Computed values

Compound	Symmetry	Case	Functional	Remark	Result
Zn2SSe	P-4m2	-	Stillinger-Weber (force field)	-	energy difference ΔE with respect to the Cm phase -0.480 meV per atom
Cs2Rb2HgSb2	R-3m	on the lattice of Cs2K2HgSb2	HLE16	-	computed minimum vertical band gap 1.867 eV
Ni2AlB2	Cmmm	-	TM	-	computed energy gap 0.00 eV
Mg6Co2Ag	P-3m1	-	PBEsol+DMFT	-	largest screened d-shell local moment in the paramagnetic phase 0.614 μ_B; maximum short-time (τ = 0) d-shell moment 1.404 μ_B; quasiparticle mass renormalization 1.854
HfZrVN2	Cm	-	MACE-MPA-0 (machine-learned potential)	-	bulk modulus K 219 GPa
NbMo	Pm-3m	-2% uniaxial strain along [110]	GGA-PBEsol	-	lowest zone-center optical phonon frequency (negative if imaginary) 254.9 cm-1
2H-YCuO2	P63/mmc	-	GGA-PBEsol	doubtful	directional harmonic mean hole mass ⟨1/m_h*⟩⁻¹ 1.620 m_0
BaSeCl	C2/m	-	SevenNet-l3i5 (machine-learned potential)	-	E_form -1.96 eV/atom
ordered MnS0.5Te0.5	I-42d	-	TASK	not the ground state	magnetic moment per atom 2.50 μB per atom
La6Mn2InGaS14	P3	spins alternating (0001) planes	DFT-LDA	-	largest single-site spin moment (m_max) 4.457 μ_B
YAu4Ag2	I4/mmm	+2% biaxial strain in the (001) plane, other dimensions held	PET-MAD-S 1.6 (machine-learned potential)	-	energy relative to the unstrained structure 11.28 meV per atom; mean biaxial stress (tension positive) 4.412 GPa
Ir2NiCuAl6	Amm2	-	DFT-LDA	doubtful: it includes the strain energy of another functional's geometry	E_form -0.58 eV/atom